Computed values

Task: estimate the r2SCAN result for HfTi3Mo4N4 in I4mm.
Answer: E_form -1.19 eV/atom

Task: estimate the PBEsol result for a (100) slab of BaSrMg2Bi4 in I4mm, #107 (4.6 Å film).
Answer: ionization potential 4.02 eV

Task: estimate the r2SCAN result for Cd substituting for Cu in MgCu2SnTe4 in P-42m (25% Cd).
Answer: density of states N(E) averaged over approximately EF ± 0.4 eV 0.194 states/eV per atom

Task: estimate the r²SCAN+D3(BJ) result for D022 Pd3In (remark: doubtful: the average over energy may be far from the value at the Fermi level itself, and can even change the other way).
Answer: density of states N(E) averaged over approximately EF ± 0.4 eV 0.465 states/eV per atom

Q: What does HSE06 give for Cu substituting for Ir (site 2 of 2) in VMoIr6 in P-6m2 (8.33% Cu)?
A: The density of states N(E) averaged over approximately EF ± 0.4 eV is 0.403 states/eV per atom.

Task: estimate the r2SCAN result for a neutral S-on-Se antisite in Y2SSeH2 in P-3m1 (54-atom cell, from the pure elements).
Answer: formation energy -0.37 eV

Q: What does PET-MAD-S 1.6+D3(BJ) (machine-learned potential) give for K2SBrCl5 in I4mm, #107?
A: The bulk modulus is 20 GPa.

Task: estimate the r2SCAN result for a Re_Ta center in θ-tantalum(III) nitride (1 in 18).
Answer: substitution energy E_sub 3.77 eV

Task: estimate the r2SCAN result for the (10-10) surface of YPt2Al in P63/mmc (7.5 Å film).
Answer: work function Φ 3.74 eV

Task: estimate the r2SCAN result for a (11-20) slab of FeCo2Ni2 in R3m, #160 (4.9 Å film).
Answer: mean nearest-neighbour (NN) spacing 2.348 Å, slab thickness between the outermost nuclei 3.904 Å and shortest interatomic distance d_min 2.333 Å

Task: estimate the r2SCAN result for a (101) slab of Hf5Fe4Al in P4/mmm, #123 (12.2 Å film) (remark: doubtful).
Answer: spin polarization near the Fermi level 2.58 %

Task: estimate the v2-sregTM result for a neutral Ag_Al center (5-fold site) in BaAgAl3 in I4mm, #107 (25-atom cell).
Answer: density of states N(E) averaged over approximately EF ± 0.4 eV 0.436 states/eV per atom